Within SCAN, the (001) surface of epsilon-FeSi [P213] (11.0 Å film) (remark: doubtful) is found to have a workfunction of 4.65 eV.
A (11-20)-oriented surface of N2TiZr [P-6m2] (4.6 Å film) was studied in PBEsol, where its workfunction equals 3.53 eV.
A (11-20)-oriented surface of CoFeSi4 [R-3m] (7.6 Å film) was studied in LDA (remark: doubtful), where its workfunction equals 5.07 eV.
A (001)-oriented surface of FeSi-type GeRu (9.8 Å film) was studied in LDA, where its workfunction equals 4.89 eV.